orthorhombic BeCdZnSe3 [Imm2]; HSE; computed energy gap: 2.52 eV
tetragonal V2Fe [I4/mmm]; GGA-PBEsol; magnetic moment per atom: 0.07 μB per atom